DFT results

According to transition-state theory on r²SCAN+rVV10, the reaction O-VOCl2* + H2O + H2O → O-VOCl(OH)* + HCl + H2O (co-reactant's ligand exchange; following O-H* + VOCl3 → O-VOCl2* + HCl; the grafted V is bonded to one O of the surface) on α-cristobalite SiO2(101) with 4.9 single silanols per nm² (1.63 nm² cell) (remark: this method missed its lab check on barriers; the products lie above the transition state) has a log10 of the rate constant of crossing the barrier in s⁻¹ (from the adsorbed state, 100 °C) of 6.6, a log10 of the rate constant of crossing the barrier in s⁻¹ (from the adsorbed state, 200 °C) of 8.0, a log10 of the rate constant of crossing the barrier in s⁻¹ (from the adsorbed state, 300 °C) of 8.9 and a log10 of the rate constant of crossing the barrier in s⁻¹ (from the adsorbed state, 400 °C) of 9.5.
At the transition-state theory on RPBE//r²SCAN+rVV10 level, the reaction O-H* + O-Y(OH)2* → (O)2Y(OH)* + H2O (condensation; following O-H* + YCp3 → O-Y(C5H5)2* + CpH and then O-Y(C5H5)2* + H2O → O-Y(C5H5)(OH)* + CpH and then O-Y(C5H5)(OH)* + H2O → O-Y(OH)2* + CpH; the grafted Y is bonded to one O and two OH of the surface) on hydroxylated α-Al2O3(0001), with 15.3 bridging OH per nm² (1.37 nm² cell) (remark: not checked against measurements; the products lie above the transition state) shows a log10 of the rate constant of crossing the barrier in s⁻¹ (100 °C) of 4.3, a log10 of the rate constant of crossing the barrier in s⁻¹ (200 °C) of 6.0, a log10 of the rate constant of crossing the barrier in s⁻¹ (300 °C) of 7.1 and a log10 of the rate constant of crossing the barrier in s⁻¹ (400 °C) of 7.9.